* trigonal Sc₂MgZn₃(101̄0) surface [P3̄m1, #164], outermost layer ScZn, subsurface ScZn: DFT (r2SCAN) electron work function 3.51 eV
* rhombohedral As₂Te₂Se(011̄8) surface [R3̄m, #166], outermost layer Te, subsurface As, from the bulk band edges: hybrid DFT (HSE06) ionization potential (IP) 5.09 eV
* orthorhombic Ba₂RhPdIn₆(011) surface [Immm, #71], outermost layer a half-occupied layer of Pd, subsurface Ba: DFT (r2SCAN) specific surface energy 0.68 J/m2
* rhombohedral CdGaAsS [R3m, #160], neutral vacant cadmium site, Cd-rich: DFT (r2SCAN) ΔE_f 3.13 eV